Calculated properties

r2SCAN+rVV10 run on (210)-cut slab of B1-MgO (Fm-3m) with 16 cationic layers and vacuum on both sides, 2 adsorbed HF per face in a 2×1 cell (39 Å²) (remark: not checked against measurements) finished: Δd_7,8/d_bulk (cation layers counted from the surface, average of both surfaces) = -0.5 %, Δd_8,9/d_bulk (cation layers counted from the surface, average of both surfaces) = 0.5 %
r2SCAN-D4//rev-vdW-DF2 run on solid In(C9H19N2)2Cl (C9H19N2 has SMILES CCC(=NC(C)C)[N-]C(C)C), molecular crystal, space group C2/c, 2 formula units per primitive cell, hypothetical packing copied from the Al analogue (remark: the same calculation in rev-vdW-DF2 missed its lab check on differences between like compounds) finished: magnitude of the static lattice energy (vibrations neglected) = 116.8 kJ mol⁻¹, heat of sublimation at 298 K (approximated as static energy − 2RT) = 111.9 kJ mol⁻¹, dispersion component (D4) of the static energy of sublimation = 78.6 kJ mol⁻¹
transition-state theory on r2SCAN+rVV10 run on non-crystalline SiO2 with 4.1 surface OH groups per square nanometer, reaction O-H* + acetone → O-(acetone·H)*, 1.45 nm² surface unit cell, gas-phase pressure of 10 Pa (remark: this method missed its lab check on sticking probabilities; one patch of a glass that a learned potential made; the product can fall back, so it assumes a further step that takes 1 s; the slab has a lower form) finished: lg(r_net / s⁻¹) per site, competing pathways excluded, T = 150 °C = -8.6, lg(r_net / s⁻¹) per site, competing pathways excluded, T = 250 °C = -9.7, lg(r_net / s⁻¹) per site, competing pathways excluded, T = 350 °C = -10.5, lg(r_net / s⁻¹) per site, competing pathways excluded, T = 450 °C = -11.0
r2SCAN with HSE06 band edges run on HfSiO4 in I4_1/amd, interstitial W (W_i) (remark: a lower state may be missing; spin-orbit coupling matters here, and is left out; less sure for a partly filled d or f shell; a charge may not be stable; the host's gap may be too narrow) finished: transition level ε(0/1+) measured from the VBM = 5.14 eV, transition level ε(0/1+) measured down from the CBM = 2.11 eV, transition level ε(1-/0) measured from the VBM = 5.24 eV, transition level ε(1-/0) measured down from the CBM = 2.00 eV, transition level ε(2-/1-) measured from the VBM = 5.45 eV, transition level ε(2-/1-) measured down from the CBM = 1.79 eV
r2SCAN meta-GGA run on amorphous In-Ga-Zn oxide (In:Ga:Zn = 2:1:1), In atom (neighbours O at 2.03, 2.11, 2.13 and 2.38 Å; nearest metal In at 3.14 Å; 1.42 Å from the defect) with the most spin in its sphere at an O vacancy (charge +1; the missing O was bonded to 3 In and 1 Zn; nearest metals In at 1.4 Å, In at 2.5 Å, In at 2.6 Å, Zn at 2.6 Å and Zn at 3.6 Å) (remark: not checked against measurements; a learned potential made the glass; it may ionize in a larger cell; this method's Ga and In couplings were 30 to 70% too small in two measured radicals; the isotropic part lacks core polarization; this form is never the stable one in HSE06) finished: A_iso(¹¹⁵In) = 3812 MHz, ¹¹⁵In hyperfine interaction along the principal axis of weakest coupling = 3762 MHz, ¹¹⁵In hyperfine coupling tensor principal component (intermediate in magnitude) = 3764 MHz, principal hyperfine parameter Aii of ¹¹⁵In (largest in magnitude) = 3909 MHz
r2SCAN meta-GGA run on InGaZnO4 in P2/m, complex formed by a substitutional Mg impurity at the Zn site and a substitutional Si impurity at the Ga site (Mg_Zn–Si_Ga), Ga and Zn ordered in rows, charge +1, C1 symmetry, atom: the defect's Si, with 4 O as neighbours finished: Einstein wavenumber ν̃_E in the stiffest direction with the remaining atoms held fixed = 662 1/cm, Einstein wavenumber along the intermediate principal axis (all other atoms fixed) = 635 1/cm, ν̃_E (softest axis, all other atoms fixed) = 528 1/cm
rev-vdW-DF2 run on otherwise H-covered Si(001)-2×1, band of the Ge-Si stretch of SiH3 bonded to Ge (mixed with the motion of the slab's own bonds; one mode per cell) at the reacting site after the step SiH4(g) → SiH3* + H* (at the two atoms of one dimer (bare Si and bare Ge)), 2.4 nm² cell (remark: the product may have lower forms) finished: harmonic vibrational wavenumber ν̃ = 341 1/cm
RPBE ΔSCF on r2SCAN+rVV10 geometries run on pristine W(110), C atom (bonded to H and 2 C, and to W of the surface; C-C 1.45 to 1.46 Å, C-surface W 2.19 Å; one of 2 alike) of intact adsorbed pyridine, coverage 0.88 × 10¹⁴ cm⁻² (remark: its lab check passed, but had no case like this) finished: EB(C 1s) (EF = 0, calibrated to one experimental line) = 283.99 eV